DFT results

crystal	symmetry	functional	shear modulus G [GPa]	E-modulus [GPa]
LuNi3	Pm-3m, no. 221	r2SCAN meta-GGA	74	190
FeTi3O7	P-1, no. 2	r2SCAN meta-GGA	83	220
ordered Mg0.5Cd0.5As2	F222, no. 22	r2SCAN meta-GGA	21	54
LiSbSeS	Pnma, no. 62	r²SCAN+rVV10	15	40
TaSb2	C2/m	r2SCAN meta-GGA	79	190
Ta29AsN50	Cm	r2SCAN meta-GGA	107	281
Cs2Mg3S4	Ibam, no. 72	r²SCAN+rVV10	17	42
Ag4V2O7	C2/c, no. 15	r2SCAN meta-GGA	11	29
Mn4NiSb4	I4/m	r2SCAN meta-GGA	20	52
Ag2W2O7	P-1, no. 2	r2SCAN meta-GGA	24	65
ZrInAl2	P4/mmm, no. 123	r2SCAN meta-GGA	45	117
CuBe3AlO5	R3m, no. 160	DFT (PBEsol)	117	295
Sc2ZrN3	Immm, no. 71	r2SCAN meta-GGA	176	421
CaMg4Se4S	I4/m	r²SCAN+rVV10	45	110
SrCa2SbI3	P4/mmm, no. 123	r2SCAN meta-GGA	18	44
LiMg14Ni4MoO20	P21/m	r²SCAN+U	122	296
NaGaSe2	I4/mcm	r2SCAN meta-GGA	14	36
Zr4SiC3	P6_3/mmc, no. 194	r2SCAN meta-GGA	134	323
Zn3Ga4Al3Ge3N13	P6_3, no. 173	r2SCAN meta-GGA	110	277
Sb3AsTe2	P-3m1, no. 164	r²SCAN+D4	21	53
HfSnO4	Pnc2, no. 30	r²SCAN+rVV10	80	212
Co5Ni3B4	Amm2, no. 38	r2SCAN meta-GGA	127	329
W3Ni4Pt2	C2/m, no. 12	r2SCAN meta-GGA	116	307
ordered ZrSe0.5S1.5	Imm2, no. 44	r²SCAN+rVV10	30	73
NaCuHfSe3	P2_1/m, no. 11	r2SCAN meta-GGA	18	47
GdTi14Ge16TaO48	R3, no. 146	r²SCAN+U+rVV10	28	70
Mn4O4(HF)2(H5O2)(OH)4F5	P-1, no. 2	r²SCAN+rVV10	29	72
Ba3SnS5	I4/mcm, no. 140	r2SCAN meta-GGA	23	57
NbPdTe5	Cmcm, no. 63	r²SCAN+rVV10	17	43
MgPtZn2	I4/mmm	r2SCAN meta-GGA	51	134
ScGeBi	Cmcm	r2SCAN meta-GGA	18	50
Y3Pd15Bi2	P4/mmm, no. 123	r2SCAN meta-GGA	52	139